We ran BEEF-vdW on SrCaIr4Ge4 (Cmmm, orthorhombic) (+1.5% biaxial strain in the (001) plane, other dimensions held) and found that its density of states N(E) averaged over approximately EF ± 0.2 eV is 0.281 states/eV per atom, its energy relative to the unstrained structure is 5.784 meV/atom and its avg. in-plane stress (+ = tension) is 3.279 GPa.

We ran HSE12 on IrNi (Pm-3m, cubic) (on the lattice of IrAl) and found that its density of states N(E) averaged over approximately EF ± 0.2 eV is 0.438 states/eV per atom, its spin polarization ratio near the Fermi energy is -65.62 % and its highest spin magnetic moment among all atomic sites is 1.410 Bohr magnetons.